First-principles data

| Formula | Space group | System | Method | Average volume per atom [Å³ per atom] |
|---|---|---|---|---|
| MgGeN2 | R3m | +1% biaxial strain in the (0001) plane | DFT-PBE | 12.5 |